DFT results

According to r2SCAN, TiTaN3 (space group R3c) has an electronic permittivity by r2SCAN of 13.30.
At the r2SCAN level, LuCuSnS3 (space group Cmcm) shows an electronic permittivity by r2SCAN of 9.92.
According to r2SCAN, RbZn2(BO3)Br2 (space group R32) has an electronic permittivity by r2SCAN of 2.55.
At the r2SCAN level, Rb2TeSe2 (space group Cmc21) shows an electronic permittivity by r2SCAN of 6.40.
At the r2SCAN level, LiGaSnSe4 (space group I-4) shows an electronic permittivity by r2SCAN of 6.26.
According to r2SCAN, Na3AuS2 (space group R-3c) has an electronic permittivity by r2SCAN of 4.04.
According to r2SCAN, In3Si2H2S3 (space group P21/m) has an electronic permittivity by r2SCAN of 5.76.
At the r2SCAN level, wurtzite-stannite Cu2CdGeS4 (space group Pmn21) shows an electronic permittivity by r2SCAN of 7.87.